{"formula": "YHfN₂", "sg": "R3̄m", "xc": "PBEsol+SOC", "density of states N(E) averaged over approximately EF ± 0.2 eV [states/eV per atom]": 0.217}
{"formula": "ScTi₂As", "sg": "Cmcm", "case": "at the lattice parameters of ScZr₂As", "xc": "OFR2", "density of states N(E) averaged over approximately EF ± 0.2 eV [states/eV per atom]": 1.280}